Computed values

PBEsol run on rock-salt CrN (Fm-3m) (remark: in its own antiferromagnetic order) finished: total magnetic moment per atom = 0.00 μB/atom